Computed values

Within HSE06, Ge on Si's site next to interstitial C in diamond cubic Si (Fd-3m) (charge +1, spin 1/2, about Cs symmetry, nucleus: Si with 1 C at 1.77 Å and 2 Si at 2.29 Å, 1.77 Å from the atom with the most spin) (remark: sensitive to the k-mesh; rough, as it's sensitive to the k-mesh; the isotropic part lacks core polarization) is found to have a weakest principal silicon-29 hyperfine coupling of 39.7 MHz, a ²⁹Si A-tensor principal component of second-largest magnitude of 40.1 MHz and a ²⁹Si principal hyperfine coupling constant of largest magnitude of 40.6 MHz.
Within HSE06, P on Si's site next to a vacancy of Si in 4H-SiC (P63mc) (4H polytype, charge -1, spin 1, on the hexagonal site of Si and the quasi-cubic site of Si, about Cs symmetry, nucleus: Si with 4 C at 1.83 to 1.92 Å, 1.83 Å from the atom with the most spin, mean of 2 alike) (remark: the isotropic part lacks core polarization) is found to have a weakest principal silicon-29 hyperfine coupling of 10.8 MHz, a ²⁹Si A-tensor principal component of second-largest magnitude of 12.7 MHz and a ²⁹Si principal hyperfine coupling constant of largest magnitude of 13.5 MHz.
Within HSE06, Ga(Si)–Hᵢ in alpha-quartz SiO₂ (charge -1, spin 1/2, about C1 symmetry, nucleus: Si with 4 O at 1.57 to 1.63 Å, 3.23 Å from the atom with the most spin) (remark: this charge is never the stable one; the isotropic part lacks core polarization) is found to have a weakest principal silicon-29 hyperfine coupling of -13.8 MHz, a ²⁹Si A-tensor principal component of second-largest magnitude of -14.2 MHz and a ²⁹Si principal hyperfine coupling constant of largest magnitude of -18.2 MHz.
A vacancy of O next to a vacancy of Si in Si2N2O (Cmc21) (charge 0, spin 1, about C1 symmetry, nucleus: Si with 1 O at 1.63 Å and 3 N at 1.69 to 1.74 Å, 1.69 Å from the atom with the most spin, the lower in isotropic coupling's size of 2 such) was studied in HSE06 (remark: the ground state is unsure; the isotropic part lacks core polarization), where its weakest principal silicon-29 hyperfine coupling equals 12.9 MHz, its ²⁹Si A-tensor principal component of second-largest magnitude equals 16.7 MHz and its ²⁹Si principal hyperfine coupling constant of largest magnitude equals 16.8 MHz.
Al on Si's site next to interstitial H in β-Si3N4 (P63/m) (charge -1, spin 1/2, about Cs symmetry, nucleus: Si with 4 N at 1.73 to 1.74 Å, 2.74 Å from the atom with the most spin) was studied in HSE06 (remark: this charge is never the stable one; the isotropic part lacks core polarization), where its weakest principal silicon-29 hyperfine coupling equals -1.57 MHz, its ²⁹Si A-tensor principal component of second-largest magnitude equals -1.69 MHz and its ²⁹Si principal hyperfine coupling constant of largest magnitude equals -3.06 MHz.
A Siᵢ center in zinc-blende Si₀.₅Ge₀.₅ (an ordered alloy, charge -1, spin 1/2, about C1 symmetry, nucleus: Si with 4 Ge at 2.38 to 2.40 Å, 5.17 Å from the atom with the most spin, the lower in isotropic coupling's size of 2 such) was studied in HSE06 (remark: the state is in doubt; probably depends on the cell's size; the isotropic part lacks core polarization), where its weakest principal silicon-29 hyperfine coupling equals -40.7 MHz, its ²⁹Si A-tensor principal component of second-largest magnitude equals -41.0 MHz and its ²⁹Si principal hyperfine coupling constant of largest magnitude equals -42.5 MHz.
Within HSE06, a V(Hf) center in HfSiO₄ (I4₁/amd, #141) (charge +1, spin 1/2, about C1 symmetry, nucleus: Si with 4 O at 1.62 to 1.63 Å, 3.43 Å from the atom with the most spin) (remark: the state is in doubt; the isotropic part lacks core polarization) is found to have a weakest principal silicon-29 hyperfine coupling of 0.78 MHz, a ²⁹Si A-tensor principal component of second-largest magnitude of 1.82 MHz and a ²⁹Si principal hyperfine coupling constant of largest magnitude of 1.94 MHz.